Computed values

Formula	Space group	Case	Method	Volume per atom [A^3/atom]
B2 CoAl	Pm-3m	-	r2SCAN	11
TiMoSe<sub>2</sub>Te<sub>2</sub>	No. 156	-	LDA	22
In<sub>4</sub>Al<sub>2</sub>N<sub>5</sub>P	No. 8	biaxial ε<sub>∥</sub> = +3.6%, (001) plane	PET-OMAD-S (machine-learned potential)	16
InGa<sub>3</sub>Al<sub>2</sub>N<sub>6</sub>	No. 146	biaxial ε<sub>∥</sub> = -1.5%, (0001) plane	PET-OMAD-S (machine-learned potential)	11
Cd<sub>2</sub>SSe	No. 115	-	CHGNet 0.3.0 (machine-learned potential)	28
Ta<sub>2</sub>VN<sub>3</sub>	No. 174	biaxial ε<sub>∥</sub> = -0.75%, (0001) plane	PBEsol	10
Ba<sub>3</sub>Ti<sub>2</sub>O<sub>7</sub>	No. 42	biaxial ε<sub>∥</sub> = -1%, (001) plane	PET-MAD-S 1.6 (machine-learned potential)	14
Ge<sub>2</sub>BiGaSe<sub>5</sub>	No. 156	-	rev-vdW-DF2	24